When an O atom (bonded to 1 In and 2 Ga; 2.63 Å from the defect) at an O vacancy holding one H (charge +1; as H on metal; the missing O was bonded to 2 In and 2 Ga; nearest metals Ga at 1.9 Å, In at 2.2 Å, Ga at 2.6 Å, In at 2.8 Å and In at 3.5 Å) in amorphous InGaZnO4 (cooled at 270 K/ps) is calculated with HSE06 on r2SCAN geometries (remark: such values missed their lab check; a learned potential made the glass), the ¹⁷O C_Q is 4.94 MHz.

We ran HSE06 on r2SCAN geometries on an O atom (neighbours Zn at 1.88 Å (which has 3 O), Zn at 1.98 Å (4 O), Zn at 2.07 Å (4 O), In at 2.17 Å (6 O); 3.48 Å from the defect) at an O vacancy holding one H (charge -1; as H on metal; the missing O was bonded to 2 In and 2 Zn; nearest metals In at 1.7 Å, Zn at 1.9 Å, Zn at 2.0 Å, Zn at 2.6 Å and Zn at 3.3 Å) in amorphous oxide with a metal composition of In:Ga:Zn = 1:1:2 (remark: such values missed their lab check; a learned potential made the glass; it may ionize in a larger cell; metals trap two of the electrons, and in HSE06 such forms are almost never as stable as charge +1; includes a lasting rearrangement of the glass) and found that its ¹⁷O C_Q is 2.06 MHz and its quadrupolar asymmetry parameter η$_{Q}$ is 0.47.

We ran r²SCAN on an O atom (bonded to 4 In; 2.99 Å from the defect) at an O vacancy (charge 0; the missing O was bonded to 3 In; nearest metals In at 1.7 Å, In at 2.0 Å, In at 2.6 Å, In at 3.8 Å and In at 3.8 Å) in In$_{2}$O$_{3}$ in the amorphous state (remark: such values missed their lab check; a learned potential made the glass; it may ionize in a larger cell) and found that its ¹⁷O C_Q is 1.80 MHz and its quadrupolar asymmetry parameter η$_{Q}$ is 0.89.

We ran HSE06 on r2SCAN geometries on an O atom (bonded to 2 In and 1 Zn; 3.26 Å from the defect) at an O vacancy (charge +2; the missing O was bonded to 1 In, 1 Ga and 1 Zn; nearest metals Zn at 2.1 Å, Ga at 2.4 Å, In at 2.5 Å, In at 3.0 Å and Zn at 3.0 Å) in amorphous In-Ga-Zn oxide (In:Ga:Zn = 4:2:3) (remark: such values missed their lab check; a learned potential made the glass) and found that its ¹⁷O C_Q is 5.98 MHz.

When an O atom (bonded to 2 In and 2 Zn; 3.94 Å from the defect) at interstitial H (charge -1; as H on metal; nearest metals In at 1.9 Å, Zn at 1.9 Å, Zn at 2.4 Å, In at 2.5 Å and Ga at 3.2 Å) in amorphous oxide with a metal composition of In:Ga:Zn = 5:1:6 is calculated with r²SCAN (remark: such values missed their lab check; a learned potential made the glass; usually not the lowest form at this charge), the ¹⁷O C_Q is -3.01 MHz and the quadrupolar asymmetry parameter η$_{Q}$ is 0.08.

When an O atom (bonded to 1 Ga and 3 Zn; 3.89 Å from the defect) at an O vacancy holding two H (charge 0; as two H on metals; the missing O was bonded to 1 In, 1 Ga and 1 Zn; nearest metals Ga at 2.2 Å, Zn at 2.2 Å, In at 2.3 Å, Zn at 3.3 Å and Zn at 3.5 Å) in amorphous oxide with a metal composition of In:Ga:Zn = 1:3:6 is calculated with LAK on r2SCAN geometries (remark: such values missed their lab check; a learned potential made the glass), the ¹⁷O C_Q is -2.42 MHz.

We ran LAK on r2SCAN geometries on an O atom (bonded to 1 In and 2 Ga; 3.43 Å from the defect) at interstitial H (charge -1; as H on metal; nearest metals In at 1.8 Å, In at 1.9 Å, Ga at 2.7 Å, Ga at 3.2 Å and In at 3.4 Å) in amorphous oxide with a metal composition of In:Ga:Zn = 2:2:1 (remark: such values missed their lab check; a learned potential made the glass; usually not the lowest form at this charge) and found that its ¹⁷O C_Q is 4.86 MHz.

We ran LAK on r2SCAN geometries on an O atom (bonded to 4 In at 2.12 to 2.25 Å) in In-Ga-O in the amorphous phase (In:Ga at. ratio 3:1) (defect-free, quenched sample 3) (remark: such values missed their lab check; a learned potential made the glass; the sign means little, as η is near 1) and found that its ¹⁷O C_Q is -1.39 MHz.

We ran HSE06 on r2SCAN geometries on an O atom (bonded to 4 Zn; 3.34 Å from the defect) (the lower in coupling of 2 such) at an O vacancy (charge 0; the missing O was bonded to 1 In and 3 Zn; nearest metals Zn at 1.7 Å, Zn at 1.8 Å, In at 2.0 Å, Zn at 2.4 Å and In at 3.3 Å) in In-Zn-O in the amorphous phase (In:Zn at. ratio 1:3) (remark: such values missed their lab check; a learned potential made the glass; the sign means little, as η is near 1) and found that its ¹⁷O C_Q is -1.15 MHz.

When an O atom (bonded to 1 In and 2 Ga; 2.84 Å from the defect) at interstitial H (charge +1; as a hydroxyl; nearest metals Zn at 2.2 Å, Ga at 2.5 Å, In at 2.6 Å, In at 2.9 Å and In at 2.9 Å) in amorphous oxide with a metal composition of In:Ga:Zn = 3:1:2 is calculated with r²SCAN (remark: such values missed their lab check; a learned potential made the glass), the ¹⁷O C_Q is 5.30 MHz and the quadrupolar asymmetry parameter η$_{Q}$ is 0.34.

We ran HSE06 on r2SCAN geometries on an O atom (bonded to 3 In at 2.11 to 2.21 Å) in amorphous oxide with a metal composition of In:Ga:Zn = 4:1:1 (defect-free, quenched sample 1) (remark: such values missed their lab check; a learned potential made the glass) and found that its ¹⁷O C_Q is 4.64 MHz.